Computed values

r2SCAN, from the optical spectrum predicts that Mo₄KO₆ (P4/mbm) has a Drude plasma frequency of 2.24 eV. r2SCAN, from the optical spectrum predicts that Re₄W₃Al₄NaO₂₇ (P2₁) (wavelength: 633, thickness: 10) has a Drude plasma frequency of 3.48 eV. r2SCAN, from the optical spectrum gives NaCl-type ScO a Drude plasma frequency of 7.74 eV. r2SCAN+rVV10, from the optical spectrum predicts that Al₃Zr₃C₅ (P6₃/mmc) has a Drude plasma frequency of 3.47 eV. r2SCAN, from the optical spectrum predicts that Al₃Fe₂Si (Fd3̄m) has a Drude plasma frequency of 1.10 eV. r2SCAN, from the optical spectrum predicts that LiGe (P4/mmm) has a Drude plasma frequency of 9.63 eV. r2SCAN, from the optical spectrum predicts that MgPdSn (F-43m) has a Drude plasma frequency of 7.58 eV. r2SCAN, from the optical spectrum gives PdNiSi₂ (Pmc2₁) a Drude plasma frequency of 5.13 eV. r2SCAN, from the optical spectrum predicts that Y₅As₃ (P6₃/mcm) has a Drude plasma frequency of 2.58 eV. r2SCAN, from the optical spectrum predicts that Hf₂YCaN₄ (R3̄m) has a Drude plasma frequency of 4.23 eV. r2SCAN, from the optical spectrum predicts that Tb8P2S7 (P-31m) has a Drude plasma frequency of 3.79 eV. r2SCAN, from the optical spectrum predicts that Al₂PdRh (Fm3̄m) has a Drude plasma frequency of 6.86 eV. r2SCAN, from the optical spectrum predicts that VTa₃Sr₄O₁₂ (C2/m) has a Drude plasma frequency of 1.89 eV. r2SCAN, from the optical spectrum gives SrBa₄O₄ (I4mm) a Drude plasma frequency of 2.28 eV. r2SCAN, from the optical spectrum predicts that InMg (Fd3̄m) has a Drude plasma frequency of 8.69 eV. r2SCAN+rVV10, from the optical spectrum gives MnBiCa₂Se₄ (P4/mmm) (wavelength: 633, thickness: 10) a Drude plasma frequency of 4.92 eV. PBEsol, from the optical spectrum gives WAl₂CN₂ (P3m1) (wavelength: 555, thickness: 200) a Drude plasma frequency of 2.66 eV. r2SCAN, from the optical spectrum gives AlGaPt (F4̄3m) a Drude plasma frequency of 8.34 eV. r2SCAN, from the optical spectrum gives ZrAl3C3 (P63/mmc) a Drude plasma frequency of 4.25 eV. r2SCAN, from the optical spectrum gives TaSn₃Zn₄N₈ (Cm) (wavelength: 633, thickness: 10) a Drude plasma frequency of 2.12 eV. r2SCAN, from the optical spectrum predicts that Bi₄AgBa₃O₁₂ (Im3̄) has a Drude plasma frequency of 3.86 eV. r2SCAN, from the optical spectrum predicts that Ti₃Li₂O₆ (I4₁/amd) has a Drude plasma frequency of 3.60 eV. r2SCAN, from the optical spectrum predicts that La3Al2I4 (P-3m1) has a Drude plasma frequency of 2.29 eV. r2SCAN, from the optical spectrum predicts that SnInO₂ (I4mm) has a Drude plasma frequency of 3.03 eV. r2SCAN, from the optical spectrum predicts that Y₃N₂S (P3̄m1) has a Drude plasma frequency of 3.91 eV. r2SCAN, from the optical spectrum gives Ga₂ZnPt₂Ge (Pnma) a Drude plasma frequency of 6.92 eV. r2SCAN, from the optical spectrum gives CsGe₂I₆ (Fm3̄m) a Drude plasma frequency of 2.32 eV. r2SCAN, from the optical spectrum predicts that Zr₄Na₃Se₇ (C2/m) has a Drude plasma frequency of 1.91 eV. r2SCAN, from the optical spectrum gives YB4 (P4/mbm) a Drude plasma frequency of 3.37 eV. r2SCAN, from the optical spectrum gives Al₂Ir₂OsGe₅ (I4/mmm) a Drude plasma frequency of 3.00 eV. r2SCAN, from the optical spectrum predicts that Al₃PtNa₂O₆ (R3̄m) has a Drude plasma frequency of 2.85 eV. r2SCAN, from the optical spectrum gives CuPbOTe (P4/nmm) a Drude plasma frequency of 3.20 eV.